Relaxed structures from a DFT study of an N vacancy near the interface of pseudomorphic Al0.25Ga0.75N on GaN(0001)

They can include metastable forms and reference structures, such as a clean host or a free molecule. Learned potentials proposed many of the starting structures, and made any amorphous part.

A reaction's end (Al20Ga140H2N159, charge +1), relaxed in r2SCAN:
321
Lattice="12.7344 0 0 0 11.0283 0 0 0 25.7721" pbc="T T T"
N -0.001 1.837 0.716
N 3.182 1.835 0.671
N 6.366 1.837 0.716
N 9.55 1.835 0.672
N 1.59 4.59 0.717
N 4.775 4.59 0.716
N 7.956 4.59 0.716
N 11.143 4.59 0.716
N -0.001 7.348 0.671
N 3.182 7.349 0.717
N 6.365 7.348 0.671
N 9.55 7.351 0.716
N 1.592 10.105 0.717
N 4.773 10.105 0.717
N 7.96 10.105 0.718
N 11.139 10.105 0.718
Ga 1.596 0.919 1.343
Ga 4.769 0.919 1.343
Ga 7.963 0.919 1.343
Ga 11.136 0.919 1.343
Ga 3.182 3.667 1.344
Ga 9.55 3.667 1.342
Ga 1.585 6.432 1.343
Ga 4.779 6.432 1.343
Ga 7.953 6.433 1.342
Ga 11.146 6.433 1.342
Ga 6.366 9.181 1.343
Ga 12.733 9.181 1.343
Ga 6.366 3.673 1.354
Ga 12.733 3.673 1.354
Ga 3.182 9.187 1.353
Ga 9.549 9.187 1.356
N 1.593 0.922 3.297
N 4.772 0.922 3.297
N 7.96 0.922 3.297
N 11.139 0.922 3.297
N 3.182 3.675 3.298
N 6.366 3.677 3.304
N 9.549 3.675 3.296
N 12.733 3.677 3.304
N 1.588 6.436 3.297
N 4.776 6.436 3.297
N 7.956 6.436 3.296
N 11.143 6.436 3.296
N 3.182 9.193 3.304
N 6.366 9.19 3.297
N 9.549 9.192 3.305
N 12.733 9.19 3.297
Ga 3.182 1.84 3.937
Ga 6.366 1.839 3.932
Ga 9.55 1.84 3.936
Ga 12.733 1.839 3.932
Ga 1.591 4.598 3.932
Ga 4.774 4.598 3.932
Ga 7.959 4.598 3.931
Ga 11.14 4.598 3.931
Ga 3.182 7.354 3.93
Ga 6.367 7.355 3.935
Ga 9.55 7.353 3.932
Ga 12.732 7.355 3.935
Ga 1.59 10.112 3.933
Ga 4.775 10.112 3.933
Ga 7.957 10.112 3.933
Ga 11.142 10.112 3.933
N 3.183 1.845 5.893
N 6.366 1.843 5.889
N 9.55 1.844 5.891
N 12.733 1.843 5.889
N 1.59 4.602 5.889
N 4.775 4.602 5.889
N 7.959 4.602 5.887
N 11.14 4.602 5.887
N 3.183 7.361 5.886
N 6.368 7.361 5.889
N 9.55 7.359 5.888
N 12.731 7.361 5.889
N 1.59 10.117 5.89
N 4.775 10.117 5.89
N 7.958 10.116 5.889
N 11.141 10.116 5.889
Ga 1.59 0.926 6.522
Ga 4.775 0.926 6.522
Ga 7.958 0.925 6.522
Ga 11.141 0.925 6.522
Ga 3.182 3.684 6.52
Ga 6.369 3.682 6.517
Ga 9.55 3.683 6.521
Ga 12.73 3.682 6.517
Ga 1.59 6.444 6.515
Ga 4.775 6.444 6.515
Ga 7.959 6.44 6.52
Ga 11.14 6.44 6.52
Ga 3.182 9.199 6.521
Ga 6.367 9.199 6.521
Ga 9.55 9.197 6.522
Ga 12.732 9.199 6.521
N 1.59 0.931 8.483
N 4.774 0.931 8.483
N 7.958 0.93 8.481
N 11.141 0.93 8.481
N 3.182 3.69 8.48
N 6.371 3.685 8.475
N 9.55 3.685 8.479
N 12.728 3.685 8.475
N 7.959 6.443 8.477
N 11.14 6.443 8.477
N 1.589 6.452 8.47
N 4.775 6.452 8.47
N 3.182 9.205 8.482
N 6.367 9.204 8.479
N 9.549 9.201 8.482
N 12.732 9.204 8.48
Ga 6.368 1.848 9.109
Ga 9.55 1.849 9.111
Ga 12.731 1.848 9.109
Ga 3.182 1.851 9.105
Ga 1.582 4.615 9.09
Ga 4.783 4.615 9.09
Ga 7.961 4.607 9.109
Ga 11.138 4.607 9.109
Ga 3.182 7.364 9.104
Ga 6.369 7.366 9.104
Ga 9.55 7.362 9.11
Ga 12.73 7.366 9.104
Ga 1.589 10.121 9.111
Ga 4.776 10.121 9.11
Ga 7.958 10.122 9.113
Ga 11.141 10.122 9.113
N 1.573 4.627 11.043
N 4.792 4.627 11.043
N 6.367 1.848 11.075
N 9.55 1.85 11.071
N 12.733 1.848 11.075
N 3.183 1.863 11.077
N 7.962 4.608 11.069
N 11.137 4.608 11.069
N 3.183 7.368 11.064
N 6.372 7.372 11.061
N 9.55 7.363 11.07
N 12.727 7.372 11.061
N 1.588 10.127 11.076
N 4.777 10.127 11.076
N 7.958 10.126 11.074
N 11.142 10.126 11.074
Ga 3.182 3.738 11.627
Ga 1.587 0.933 11.692
Ga 4.778 0.933 11.692
Ga 7.961 0.933 11.71
Ga 11.138 0.932 11.71
Ga 6.369 3.692 11.687
Ga 9.55 3.686 11.705
Ga 12.73 3.692 11.687
Ga 7.958 6.446 11.701
Ga 11.141 6.446 11.701
Ga 1.584 6.46 11.691
Ga 4.781 6.46 11.691
Ga 3.182 9.204 11.693
Ga 6.371 9.203 11.703
Ga 9.55 9.201 11.695
Ga 12.728 9.203 11.703
N 0.001 3.684 13.643
N 3.182 3.746 13.567
N 6.363 3.684 13.643
N 3.182 9.207 13.646
N 9.549 9.199 13.648
N 7.981 0.95 13.679
N 11.118 0.95 13.679
N 1.641 0.965 13.694
N 4.724 0.964 13.693
N 9.549 3.647 13.669
N 1.554 6.484 13.654
N 4.811 6.484 13.654
N 7.928 6.457 13.665
N 11.171 6.457 13.665
N 6.367 9.174 13.667
N 12.732 9.174 13.667
Al 3.183 1.958 14.062
Al 9.55 1.847 14.271
Ga 0.005 1.851 14.288
Ga 6.359 1.851 14.288
Ga 1.578 4.636 14.25
Ga 4.787 4.636 14.251
Ga 7.96 4.602 14.281
Ga 11.139 4.602 14.281
Ga 3.182 7.365 14.274
Al 6.375 7.367 14.262
Ga 9.55 7.357 14.282
Al 12.725 7.367 14.262
Ga 1.592 10.114 14.282
Ga 4.772 10.114 14.282
Ga 7.96 10.118 14.285
Ga 11.139 10.117 14.285
H 3.189 2.554 15.704
N 9.55 1.831 16.168
N 1.533 4.616 16.216
N 4.832 4.618 16.216
N 7.923 4.554 16.24
N 11.176 4.553 16.24
N 6.387 7.339 16.158
N 12.712 7.338 16.158
N 3.183 7.375 16.235
N 9.55 7.376 16.241
N 1.596 10.018 16.239
N 4.768 10.018 16.239
N 7.992 10.089 16.244
N 11.107 10.088 16.244
N 0.058 1.851 16.255
N 6.306 1.851 16.255
H 3.181 1.011 16.725
Al 0.008 3.669 16.847
Al 6.356 3.669 16.847
Ga 3.183 3.833 16.8
Ga 7.96 6.415 16.847
Ga 11.139 6.414 16.847
Ga 1.567 6.462 16.846
Ga 4.798 6.463 16.846
Al 9.549 9.179 16.846
Ga 7.968 0.912 16.855
Ga 11.132 0.912 16.855
Ga 9.55 3.66 16.852
Ga 6.4 9.143 16.855
Ga 12.698 9.142 16.855
Al 3.182 9.158 16.851
Ga 1.506 0.763 16.954
Ga 4.859 0.764 16.953
N 3.182 3.594 18.73
N 6.366 3.659 18.733
N 12.733 3.658 18.733
N 3.182 9.175 18.741
N 9.549 9.177 18.736
N 7.992 0.926 18.805
N 11.107 0.925 18.806
N 9.549 3.624 18.805
N 1.558 6.435 18.8
N 4.807 6.436 18.8
N 7.926 6.435 18.802
N 11.173 6.435 18.802
N 6.371 9.13 18.809
N 12.728 9.13 18.809
N 1.597 0.903 18.862
N 4.767 0.903 18.861
Al 3.182 1.807 19.407
Ga 6.385 1.839 19.44
Al 9.55 1.826 19.416
Ga 12.714 1.838 19.441
Ga 1.581 4.571 19.403
Ga 4.783 4.572 19.403
Ga 7.954 4.579 19.416
Ga 11.144 4.579 19.416
Ga 3.182 7.338 19.419
Al 6.371 7.331 19.418
Ga 9.55 7.345 19.415
Al 12.728 7.33 19.418
Ga 7.966 10.091 19.421
Ga 11.133 10.09 19.421
Ga 1.591 10.059 19.451
Ga 4.774 10.059 19.451
N 3.182 1.828 21.29
N 9.55 1.825 21.301
N -0.001 7.337 21.301
N 6.366 7.337 21.301
N 6.37 1.865 21.382
N 12.729 1.865 21.383
N 1.563 4.558 21.354
N 4.802 4.559 21.354
N 7.924 4.563 21.368
N 11.175 4.564 21.368
N 3.182 7.375 21.369
N 9.55 7.378 21.368
N 1.623 10.07 21.389
N 4.741 10.07 21.389
N 7.99 10.079 21.372
N 11.109 10.078 21.372
Ga 1.597 0.911 21.982
Ga 4.767 0.911 21.982
Ga 7.968 0.91 21.988
Ga 11.131 0.91 21.988
Al -0.001 3.667 21.981
Ga 3.182 3.654 21.981
Al 6.366 3.667 21.981
Ga 9.549 3.656 21.98
Ga 1.584 6.421 21.977
Ga 4.78 6.421 21.977
Ga 7.953 6.424 21.981
Ga 11.146 6.424 21.981
Al 3.182 9.171 21.995
Ga 6.371 9.165 21.989
Al 9.549 9.178 21.981
Ga 12.728 9.165 21.989
N 1.626 0.931 23.932
N 4.738 0.931 23.931
N 7.993 0.931 23.936
N 11.106 0.93 23.936
N 3.182 3.627 23.929
N 9.549 3.627 23.931
N 0 3.67 23.868
N 6.364 3.67 23.868
N 1.556 6.442 23.929
N 4.809 6.442 23.929
N 7.923 6.445 23.931
N 11.176 6.445 23.932
N 6.367 9.14 23.937
N 12.731 9.14 23.937
N 3.182 9.179 23.878
N 9.549 9.182 23.87
Ga -0.001 1.836 24.539
Al 3.182 1.83 24.549
Ga 6.365 1.836 24.539
Ga 1.587 4.585 24.541
Ga 4.778 4.585 24.541
Ga 7.954 4.585 24.539
Ga 11.145 4.585 24.539
Ga 3.182 7.345 24.541
Al 6.366 7.342 24.548
Ga 9.55 7.349 24.539
Al 12.733 7.342 24.548
Ga 1.594 10.099 24.541
Ga 4.771 10.099 24.541
Ga 7.963 10.099 24.543
Ga 11.136 10.098 24.543
Al 9.55 1.831 24.55

A reaction's end (Al20Ga140H2N159, charge +1), relaxed in r2SCAN:
321
Lattice="12.7344 0 0 0 11.0283 0 0 0 25.7721" pbc="T T T"
N 3.182 1.838 0.676
N 6.366 1.84 0.72
N 9.549 1.839 0.672
N 12.733 1.84 0.721
N 1.589 4.595 0.721
N 4.777 4.595 0.72
N 7.957 4.595 0.718
N 11.143 4.595 0.718
N 3.183 7.354 0.722
N 6.367 7.353 0.673
N 9.55 7.355 0.715
N 12.733 7.352 0.674
N 1.592 10.108 0.721
N 4.773 10.109 0.72
N 7.96 10.109 0.717
N 11.139 10.109 0.719
Ga 1.596 0.923 1.344
Ga 4.769 0.923 1.343
Ga 7.963 0.922 1.342
Ga 11.135 0.922 1.343
Ga 3.183 3.671 1.344
Ga 9.549 3.671 1.341
Ga 1.585 6.437 1.343
Ga 4.781 6.437 1.343
Ga 7.954 6.437 1.341
Ga 11.145 6.437 1.341
Ga 6.367 9.185 1.342
Ga 12.732 9.185 1.343
Ga 6.367 3.677 1.355
Ga 12.732 3.677 1.355
Ga 3.183 9.191 1.355
Ga 9.549 9.19 1.352
N 1.592 0.921 3.299
N 4.771 0.922 3.299
N 7.958 0.921 3.297
N 11.138 0.921 3.297
N 3.182 3.674 3.299
N 6.366 3.677 3.306
N 9.549 3.675 3.295
N 12.732 3.677 3.306
N 1.587 6.435 3.297
N 4.776 6.435 3.297
N 7.956 6.435 3.295
N 11.141 6.435 3.295
N 3.182 9.192 3.306
N 6.365 9.19 3.297
N 9.548 9.19 3.302
N 12.732 9.189 3.297
Ga 3.182 1.839 3.936
Ga 6.365 1.837 3.931
Ga 9.548 1.84 3.933
Ga 12.732 1.837 3.931
Ga 1.591 4.596 3.931
Ga 4.773 4.596 3.932
Ga 7.959 4.597 3.929
Ga 11.138 4.597 3.929
Ga 3.182 7.352 3.927
Ga 6.367 7.354 3.933
Ga 9.549 7.352 3.931
Ga 12.731 7.352 3.932
Ga 1.588 10.111 3.931
Ga 4.775 10.112 3.931
Ga 7.957 10.11 3.93
Ga 11.14 10.11 3.929
N 3.181 1.839 5.894
N 6.364 1.837 5.889
N 9.547 1.84 5.887
N 12.731 1.837 5.889
N 1.591 4.596 5.889
N 4.773 4.596 5.89
N 7.959 4.598 5.885
N 11.137 4.597 5.884
N 3.182 7.353 5.882
N 6.367 7.354 5.887
N 9.548 7.353 5.887
N 12.73 7.352 5.886
N 1.588 10.111 5.89
N 4.775 10.113 5.889
N 7.957 10.111 5.886
N 11.137 10.11 5.884
Ga 1.589 0.92 6.52
Ga 4.773 0.921 6.522
Ga 7.957 0.919 6.517
Ga 11.136 0.918 6.514
Ga 3.182 3.677 6.52
Ga 6.369 3.678 6.512
Ga 9.548 3.678 6.519
Ga 12.728 3.679 6.51
Ga 1.589 6.438 6.512
Ga 4.774 6.438 6.512
Ga 7.958 6.435 6.52
Ga 11.138 6.434 6.519
Ga 3.183 9.19 6.511
Ga 6.367 9.192 6.517
Ga 9.547 9.19 6.52
Ga 12.727 9.19 6.512
N 1.588 0.92 8.487
N 4.77 0.922 8.488
N 7.957 0.918 8.475
N 11.132 0.917 8.47
N 3.182 3.678 8.487
N 6.372 3.678 8.47
N 9.548 3.676 8.477
N 12.726 3.68 8.468
N 1.588 6.441 8.469
N 4.776 6.442 8.468
N 7.957 6.435 8.477
N 11.137 6.433 8.476
N 3.184 9.187 8.469
N 6.368 9.193 8.474
N 9.546 9.191 8.481
N 12.723 9.188 8.468
Ga 3.179 1.84 9.109
Ga 6.372 1.842 9.098
Ga 9.545 1.84 9.107
Ga 12.716 1.843 9.087
Ga 1.578 4.606 9.086
Ga 4.787 4.607 9.084
Ga 7.962 4.599 9.11
Ga 11.136 4.598 9.109
Ga 3.182 7.35 9.103
Ga 6.369 7.356 9.106
Ga 9.548 7.352 9.112
Ga 12.727 7.352 9.103
Ga 1.584 10.093 9.083
Ga 4.775 10.103 9.097
Ga 7.956 10.112 9.112
Ga 11.137 10.11 9.107
N 12.706 1.843 11.044
N 1.574 4.613 11.043
N 4.798 4.619 11.037
N 1.58 10.077 11.037
N 3.174 1.843 11.114
N 6.374 1.843 11.06
N 9.542 1.841 11.065
N 7.964 4.6 11.07
N 11.138 4.595 11.071
N 3.183 7.348 11.065
N 12.725 7.349 11.061
N 6.371 7.36 11.064
N 9.549 7.351 11.072
N 4.775 10.1 11.059
N 7.953 10.115 11.073
N 11.139 10.111 11.069
Ga 1.531 0.878 11.609
Ga 3.19 3.747 11.61
Ga 4.808 0.9 11.652
Ga 7.96 0.922 11.71
Ga 11.123 0.919 11.701
Ga 6.373 3.683 11.689
Ga 9.549 3.676 11.708
Ga 12.731 3.677 11.687
Ga 1.583 6.445 11.698
Ga 4.784 6.448 11.7
Ga 7.957 6.437 11.707
Ga 11.138 6.431 11.707
Ga 3.18 9.186 11.686
Ga 6.369 9.189 11.709
Ga 9.545 9.19 11.696
Ga 12.72 9.178 11.7
N 1.573 0.884 13.566
N 4.731 0.945 13.65
N 0.014 3.666 13.645
N 3.206 3.706 13.568
N 6.368 3.68 13.641
N 3.18 9.192 13.639
N 9.542 9.19 13.647
N 7.973 0.944 13.675
N 11.099 0.933 13.669
N 9.553 3.64 13.671
N 11.173 6.444 13.67
N 1.562 6.455 13.666
N 4.81 6.461 13.666
N 7.924 6.456 13.671
N 12.726 9.146 13.667
N 6.353 9.169 13.673
Al 3.136 1.864 13.755
Al 9.54 1.839 14.276
Ga 12.722 1.819 14.268
Ga 6.354 1.851 14.296
Ga 1.604 4.607 14.269
Ga 4.788 4.608 14.268
Ga 7.962 4.6 14.285
Ga 11.148 4.589 14.285
Al 12.731 7.346 14.271
Ga 3.187 7.356 14.282
Al 6.368 7.364 14.274
Ga 9.55 7.351 14.286
Ga 1.584 10.094 14.266
Ga 4.76 10.118 14.296
Ga 7.953 10.114 14.288
Ga 11.134 10.103 14.284
H 2.026 2.496 15.093
H 2.563 2.193 15.585
N 0.044 1.846 16.245
N 9.549 1.834 16.171
N 6.329 1.874 16.248
N 1.612 4.543 16.246
N 4.812 4.576 16.234
N 7.931 4.578 16.243
N 11.197 4.561 16.243
N 0.012 7.336 16.167
N 3.188 7.392 16.241
N 6.365 7.368 16.169
N 9.556 7.384 16.243
N 1.626 10.09 16.233
N 4.723 10.133 16.248
N 7.987 10.095 16.244
N 11.114 10.085 16.242
Al 9.546 9.187 16.847
Ga 7.945 0.922 16.853
Ga 11.132 0.913 16.854
Ga 4.657 0.993 16.881
Al 0.022 3.662 16.853
Al 6.376 3.673 16.851
Ga 9.557 3.668 16.851
Ga 1.599 6.432 16.856
Ga 7.953 6.441 16.851
Ga 11.151 6.426 16.851
Ga 4.79 6.455 16.854
Al 3.19 9.193 16.852
Ga 6.357 9.21 16.854
Ga 12.723 9.165 16.853
Ga 1.559 0.842 16.966
Ga 3.242 3.725 16.964
N 0.008 3.671 18.74
N 6.368 3.678 18.74
N 3.182 9.189 18.741
N 9.55 9.191 18.736
N 4.742 0.939 18.842
N 7.989 0.941 18.805
N 11.111 0.938 18.806
N 9.554 3.638 18.804
N 1.561 6.448 18.808
N 11.177 6.449 18.804
N 4.811 6.452 18.807
N 7.926 6.454 18.805
N 0.002 9.149 18.805
N 6.364 9.156 18.806
N 1.617 0.927 18.871
N 3.191 3.65 18.872
Al 3.191 1.834 19.448
Ga 6.37 1.846 19.426
Al 9.548 1.838 19.413
Ga 12.716 1.851 19.446
Ga 1.573 4.6 19.446
Ga 7.959 4.594 19.417
Ga 11.148 4.591 19.417
Al 12.733 7.348 19.416
Ga 3.187 7.356 19.424
Al 6.371 7.357 19.415
Ga 9.552 7.359 19.415
Ga 4.771 10.105 19.427
Ga 7.964 10.108 19.417
Ga 11.135 10.103 19.419
Ga 4.808 4.605 19.451
Ga 1.598 10.076 19.452
N 3.181 1.839 21.325
N 9.551 1.837 21.299
N 0.001 7.351 21.301
N 6.368 7.353 21.3
N 6.369 1.878 21.378
N 12.731 1.877 21.387
N 1.556 4.578 21.388
N 4.814 4.58 21.391
N 7.928 4.576 21.37
N 11.177 4.575 21.37
N 3.184 7.389 21.375
N 9.552 7.39 21.369
N 1.624 10.084 21.391
N 4.741 10.088 21.379
N 7.992 10.091 21.37
N 11.11 10.09 21.371
Ga 1.596 0.921 21.994
Ga 4.772 0.922 21.989
Ga 7.966 0.923 21.982
Ga 11.13 0.92 21.987
Ga 3.185 3.671 21.994
Al 6.373 3.676 21.991
Ga 9.551 3.668 21.98
Al 12.731 3.678 21.994
Ga 1.584 6.441 21.99
Ga 4.785 6.443 21.991
Ga 7.953 6.437 21.98
Ga 11.148 6.436 21.98
Al 3.187 9.187 21.993
Ga 6.369 9.183 21.983
Al 9.549 9.19 21.979
Ga 12.729 9.178 21.99
N 1.625 0.939 23.942
N 4.741 0.939 23.939
N 7.994 0.939 23.934
N 11.106 0.938 23.937
N 3.183 3.638 23.942
N 9.55 3.636 23.933
N 6.368 3.676 23.877
N 12.733 3.676 23.879
N 1.557 6.455 23.939
N 4.81 6.455 23.94
N 7.924 6.454 23.932
N 11.177 6.453 23.933
N 12.732 9.149 23.939
N 3.184 9.189 23.879
N 6.367 9.15 23.935
N 9.55 9.19 23.869
Ga 6.368 1.842 24.543
Al 9.549 1.839 24.549
Ga 12.732 1.842 24.544
Ga 1.587 4.594 24.545
Ga 4.781 4.594 24.544
Ga 7.956 4.594 24.541
Ga 11.144 4.594 24.542
Ga 3.184 7.357 24.546
Al 6.369 7.353 24.55
Ga 9.55 7.357 24.537
Ga 1.594 10.106 24.544
Ga 4.773 10.107 24.543
Ga 7.963 10.107 24.539
Ga 11.136 10.106 24.542
Al 3.184 1.838 24.552
Al 12.732 7.352 24.551

A reaction's end (Al20Ga140H2N159, charge +1), relaxed in r2SCAN:
321
Lattice="12.7344 0 0 0 11.0283 0 0 0 25.7721" pbc="T T T"
N 0.002 1.842 0.716
N 3.185 1.841 0.671
N 6.369 1.842 0.718
N 9.554 1.841 0.671
N 1.592 4.597 0.715
N 4.778 4.597 0.718
N 7.96 4.597 0.719
N 11.147 4.597 0.715
N 0.001 7.356 0.669
N 3.185 7.358 0.718
N 6.369 7.355 0.674
N 9.553 7.357 0.716
N 1.595 10.112 0.716
N 4.775 10.111 0.717
N 7.963 10.111 0.718
N 11.143 10.111 0.714
Ga 1.599 0.925 1.343
Ga 4.771 0.925 1.343
Ga 7.966 0.925 1.343
Ga 11.139 0.924 1.342
Ga 3.185 3.673 1.343
Ga 9.553 3.673 1.343
Ga 1.587 6.439 1.341
Ga 4.782 6.439 1.344
Ga 7.956 6.439 1.344
Ga 11.149 6.439 1.341
Ga 0.001 9.187 1.342
Ga 6.368 9.187 1.343
Ga 0.002 3.679 1.353
Ga 6.369 3.679 1.355
Ga 3.185 9.193 1.355
Ga 9.553 9.192 1.353
N 1.591 0.92 3.298
N 4.77 0.92 3.298
N 7.957 0.92 3.297
N 11.138 0.92 3.296
N 3.181 3.674 3.298
N 6.364 3.676 3.305
N 9.548 3.674 3.297
N 12.732 3.676 3.304
N 1.587 6.434 3.296
N 4.775 6.434 3.298
N 7.954 6.435 3.298
N 11.141 6.434 3.295
N 3.181 9.19 3.305
N 6.364 9.188 3.297
N 9.547 9.19 3.303
N 12.732 9.188 3.296
Ga 3.181 1.838 3.937
Ga 6.364 1.837 3.933
Ga 9.547 1.838 3.935
Ga 12.731 1.837 3.932
Ga 1.59 4.596 3.932
Ga 4.772 4.595 3.934
Ga 7.957 4.596 3.933
Ga 11.138 4.596 3.931
Ga 3.181 7.35 3.932
Ga 6.364 7.352 3.937
Ga 9.548 7.351 3.932
Ga 12.731 7.351 3.934
Ga 1.588 10.109 3.932
Ga 4.774 10.11 3.933
Ga 7.955 10.11 3.932
Ga 11.139 10.109 3.93
N 3.176 1.836 5.893
N 6.359 1.836 5.891
N 9.541 1.836 5.888
N 12.727 1.835 5.888
N 1.587 4.593 5.888
N 4.768 4.593 5.891
N 7.952 4.593 5.89
N 11.134 4.593 5.886
N 3.178 7.348 5.888
N 6.36 7.35 5.892
N 9.543 7.349 5.888
N 12.728 7.347 5.888
N 1.585 10.106 5.889
N 4.77 10.108 5.889
N 7.951 10.107 5.888
N 11.134 10.106 5.885
Ga 1.583 0.916 6.52
Ga 4.768 0.916 6.523
Ga 7.95 0.916 6.521
Ga 11.132 0.915 6.515
Ga 3.177 3.674 6.523
Ga 6.36 3.674 6.523
Ga 9.543 3.674 6.52
Ga 12.727 3.676 6.516
Ga 1.585 6.43 6.52
Ga 4.769 6.43 6.524
Ga 7.952 6.431 6.523
Ga 11.134 6.43 6.52
Ga 3.178 9.186 6.517
Ga 6.36 9.188 6.522
Ga 9.542 9.187 6.52
Ga 12.724 9.185 6.515
N 1.578 0.912 8.48
N 4.763 0.914 8.483
N 7.944 0.914 8.479
N 11.124 0.912 8.47
N 3.174 3.671 8.484
N 6.356 3.672 8.485
N 9.539 3.672 8.477
N 12.723 3.676 8.475
N 1.583 6.427 8.479
N 4.766 6.427 8.483
N 7.948 6.429 8.48
N 11.13 6.428 8.477
N 3.177 9.181 8.476
N 6.356 9.186 8.48
N 9.537 9.185 8.479
N 12.718 9.18 8.47
Ga 3.171 1.832 9.105
Ga 6.356 1.833 9.112
Ga 9.536 1.834 9.104
Ga 12.711 1.836 9.089
Ga 1.581 4.591 9.108
Ga 4.765 4.591 9.113
Ga 7.95 4.592 9.112
Ga 11.129 4.591 9.108
Ga 3.174 7.344 9.111
Ga 6.358 7.348 9.111
Ga 9.54 7.346 9.11
Ga 12.723 7.343 9.105
Ga 1.577 10.092 9.09
Ga 4.766 10.103 9.109
Ga 7.946 10.105 9.111
Ga 11.13 10.103 9.103
N 12.697 1.837 11.043
N 1.571 10.078 11.044
N 3.16 1.826 11.077
N 6.349 1.831 11.077
N 9.529 1.834 11.06
N 1.583 4.588 11.074
N 4.76 4.59 11.079
N 7.948 4.593 11.073
N 11.127 4.589 11.068
N 3.172 7.341 11.073
N 6.355 7.349 11.07
N 9.539 7.343 11.07
N 12.722 7.335 11.063
N 4.763 10.105 11.074
N 7.941 10.105 11.071
N 11.129 10.101 11.063
Ga 1.537 0.888 11.627
Ga 4.763 0.911 11.691
Ga 7.946 0.913 11.703
Ga 11.115 0.91 11.69
Ga 3.171 3.672 11.694
Ga 6.358 3.673 11.697
Ga 9.538 3.669 11.702
Ga 12.719 3.67 11.687
Ga 1.579 6.426 11.706
Ga 4.767 6.431 11.707
Ga 7.946 6.431 11.706
Ga 11.129 6.424 11.703
Ga 3.169 9.181 11.688
Ga 6.354 9.185 11.707
Ga 9.535 9.183 11.691
Ga 12.712 9.17 11.692
N 1.53 0.883 13.567
N 12.729 3.668 13.643
N 3.172 9.187 13.645
N 9.532 9.184 13.642
N 4.71 0.942 13.691
N 7.968 0.935 13.666
N 11.079 0.923 13.653
N 3.173 3.609 13.696
N 9.541 3.637 13.666
N 6.359 3.676 13.651
N 1.558 6.433 13.676
N 4.797 6.446 13.671
N 11.161 6.439 13.666
N 7.917 6.452 13.67
N 12.708 9.127 13.656
N 6.346 9.163 13.675
Al 3.08 1.776 14.063
Ga 12.691 1.826 14.249
Ga 6.359 1.844 14.283
Al 9.533 1.836 14.262
Ga 1.586 4.579 14.288
Ga 4.777 4.594 14.286
Ga 7.957 4.599 14.283
Ga 11.134 4.588 14.281
Ga 3.178 7.348 14.284
Ga 9.543 7.348 14.281
Al 12.722 7.33 14.265
Al 6.36 7.358 14.268
Ga 1.558 10.076 14.251
Ga 4.757 10.113 14.288
Ga 7.949 10.109 14.282
Ga 11.125 10.097 14.272
H 2.575 1.454 15.706
N 9.561 1.848 16.157
N 6.436 1.899 16.24
N 12.692 1.872 16.215
N 4.863 4.644 16.242
N 7.951 4.596 16.242
N 11.195 4.572 16.239
N 0.004 7.321 16.162
N 3.193 7.404 16.245
N 6.38 7.392 16.165
N 9.559 7.39 16.24
N 1.589 10.041 16.217
N 7.994 10.103 16.243
N 11.107 10.084 16.233
N 1.616 4.533 16.255
N 4.725 10.164 16.256
H 3.893 2.261 16.721
Ga 1.457 0.835 16.801
Ga 11.113 0.913 16.845
Al 0.014 3.666 16.846
Ga 9.568 3.676 16.848
Ga 11.148 6.425 16.85
Ga 12.708 9.145 16.844
Al 3.176 9.208 16.848
Al 9.55 9.187 16.843
Ga 8.011 0.928 16.855
Al 6.404 3.704 16.854
Ga 1.598 6.441 16.852
Ga 4.809 6.493 16.857
Ga 7.963 6.453 16.85
Ga 6.377 9.208 16.856
Ga 4.946 0.933 16.954
Ga 3.282 3.83 16.956
N 1.663 0.959 18.73
N 0.016 3.684 18.733
N 6.38 3.687 18.743
N 3.195 9.201 18.734
N 9.558 9.197 18.733
N 8.012 0.948 18.809
N 11.127 0.943 18.798
N 9.564 3.644 18.803
N 1.568 6.461 18.803
N 4.822 6.472 18.811
N 7.935 6.463 18.805
N 11.185 6.458 18.803
N 0.009 9.159 18.798
N 6.377 9.166 18.807
N 4.784 0.938 18.861
N 3.201 3.681 18.863
Al 9.571 1.847 19.418
Ga 0.016 1.856 19.402
Al 3.209 1.856 19.408
Ga 1.581 4.612 19.44
Ga 7.973 4.605 19.419
Ga 11.158 4.598 19.415
Al 0.007 7.36 19.414
Ga 3.192 7.368 19.42
Al 6.383 7.366 19.42
Ga 9.561 7.366 19.416
Ga 1.61 10.113 19.403
Ga 4.781 10.097 19.441
Ga 7.979 10.115 19.421
Ga 11.144 10.11 19.414
Ga 6.41 1.867 19.451
Ga 4.819 4.623 19.452
N 3.191 1.845 21.291
N 9.564 1.845 21.301
N 0.01 7.36 21.297
N 6.378 7.362 21.304
N 0.017 1.88 21.353
N 6.384 1.888 21.39
N 1.565 4.586 21.382
N 4.825 4.589 21.391
N 7.938 4.584 21.371
N 11.187 4.582 21.367
N 3.191 7.399 21.371
N 9.561 7.397 21.369
N 1.633 10.104 21.353
N 4.751 10.094 21.383
N 8.001 10.098 21.372
N 11.118 10.097 21.366
Ga 1.61 0.931 21.981
Ga 4.778 0.931 21.982
Ga 7.983 0.928 21.989
Ga 11.149 0.928 21.976
Al 0.007 3.68 21.98
Ga 3.193 3.676 21.982
Al 6.383 3.688 21.996
Ga 9.562 3.676 21.982
Ga 1.592 6.448 21.987
Ga 7.963 6.445 21.983
Ga 11.158 6.443 21.979
Ga 4.792 6.453 21.991
Ga 0.008 9.191 21.974
Al 3.188 9.198 21.982
Ga 6.379 9.189 21.989
Al 9.56 9.196 21.98
N 1.633 0.945 23.929
N 4.746 0.946 23.932
N 8.002 0.944 23.937
N 11.116 0.945 23.927
N 3.19 3.64 23.932
N 9.557 3.641 23.933
N 0.005 3.678 23.868
N 6.375 3.683 23.88
N 1.562 6.459 23.935
N 4.815 6.462 23.938
N 7.93 6.459 23.934
N 11.184 6.458 23.93
N 0.007 9.156 23.927
N 3.186 9.197 23.869
N 6.373 9.156 23.937
N 9.557 9.195 23.868
Ga 0.006 1.847 24.54
Al 3.189 1.843 24.549
Ga 6.374 1.847 24.542
Al 9.559 1.843 24.548
Ga 1.593 4.597 24.538
Ga 4.784 4.599 24.542
Ga 7.963 4.599 24.544
Ga 11.153 4.598 24.539
Al 0.004 7.358 24.546
Ga 3.187 7.364 24.543
Ga 9.557 7.362 24.539
Ga 1.599 10.113 24.54
Ga 4.775 10.113 24.54
Ga 7.97 10.111 24.543
Ga 11.145 10.112 24.536
Al 6.373 7.358 24.552
